When the (0001) surface plane of Ba₃RuN₃ [P6₃/m] (film thickness 10.9 Å) is calculated with MS1, the CBM depth below vacuum is 2.15 eV.

We ran HSE on the (111) surface plane of CuSn₂ [Fm3̄m] (film thickness 11.1 Å) (remark: doubtful) and found that its density of states within about 0.2 eV of the Fermi energy is 0.428 states/eV per atom.

We ran MS-B86bl on the (112̄0) surface plane of Mo₂CSi [P6̄m2] (film thickness 5.9 Å) and found that its work function is 3.80 eV.

When Mg₈Au₃Sn₂ [Cmmm] is calculated with GGA-PBEsol, the density of states within about 0.4 eV of the Fermi energy is 0.314 states/eV per atom, the modulus of rigidity (Hill average) is 26.26 GPa, the Hill-averaged Young's modulus is 68.00 GPa, the Poisson's ratio (Voigt–Reuss–Hill average) is 0.295, the polycrystalline longitudinal elastic wave velocity vl is 3.904 km/s and the transverse acoustic velocity vT in polycrystalline form is 2.106 km/s.

When the (111) surface plane of ZrCd₃ [Pm3̄m] (film thickness 12.5 Å) is calculated with HSE03, the work function is 3.63 eV.

When the (010) surface plane of Mg₃SeTe₂ [Cc] (film thickness 13.3 Å) is calculated with WC, the CBM depth below vacuum is 3.19 eV.

When the (010) surface plane of BaCaO₂ [Pnma] (film thickness 7.3 Å) is calculated with MACE-MPA-0 (machine-learned potential), the E_surf is 0.80 J/m2.

We ran optB88-vdW on a neutral Nb-on-Au antisite (Nb_Au) in Nb₅Au₂ [I4/mmm] (35-atom cell, Au-rich growth conditions) (remark: doubtful: it includes the strain energy of another functional's geometry) and found that its E_form is 0.85 eV.

We ran r²SCAN on S incorporated on the Cl sublattice (S_Cl) in Cs₂TaClBr₅ [I4mm] (on 1 of 4 sublattice sites) and found that its density of states within about 0.4 eV of the Fermi energy is 0.684 states/eV per atom.

When the (001) surface plane of Ca₃TaN₃ [Cmcm] (film thickness 7.6 Å) is calculated with BLYP, the calculated lowest direct band-gap energy E_dir is 0.260 eV.

We ran r²SCAN+SOC on Ru₅Pt₄ [I4/mmm] (remark: doubtful: it includes the strain energy of another functional's geometry) and found that its E_form is -0.01 eV/atom.

We ran r²SCAN on the (100) surface plane of CrFe₃Ir₄ [I4/mmm] (film thickness 7.5 Å) (remark: doubtful) and found that its calculated bandgap energy is 0.00 eV.

We ran r²SCAN on a neutral Cl vacancy (V_Cl) in a sheet of aluminum oxychloride (24-atom host supercell) and found that its thickness between the outermost atoms is 5.513 Å, its average outward displacement of the defect's nearest neighbors is -0.091 Å and its largest displacement magnitude among host-lattice atoms is 0.093 Å.

We ran GGA-PBEsol on Rh₂Pd [I4/mmm] and found that its density of states within about 0.2 eV of the Fermi energy is 1.732 states/eV per atom, its mean Fermi speed is 3.453 10⁵ m/s, its modulus of rigidity (Hill average) is 119.0 GPa, its Hill-averaged Young's modulus is 309.5 GPa, its elastic constant C11 is 427.6 GPa and its elastic constant C12 is 152.1 GPa.

When a neutral B interstitial defect (Bᵢ) in FeCo₅Al₆ [Cmmm] (36-atom host supercell) is calculated with GGA-PBEsol, the density of states within about 0.4 eV of the Fermi energy is 0.420 states/eV per atom.

When MgSnZn₂O₄ [Cm] is calculated with DFT-LDA, the electron band mass is 0.61 m_e.